DFT results

Crystal, Space group, Method, Result
hexagonal CuScSi, #189, r²SCAN, imaginary dielectric function ε2 (interband only) at 0.5 eV 16; imaginary dielectric function ε2 (interband only) at 0.75 eV 23; imaginary dielectric function ε2 (interband only) at 1 eV 30; imaginary dielectric function ε2 (interband only) at 1.25 eV 26; imaginary dielectric function ε2 (interband only) at 1.5 eV 24; imaginary dielectric function ε2 (interband only) at 2 eV 19
orthorhombic Ga₃Pd₂Sr₃, #63, r²SCAN, average QTAIM charge of Sr 1.32 e; average QTAIM charge of Pd -1.22 e; average QTAIM charge of Ga -0.50 e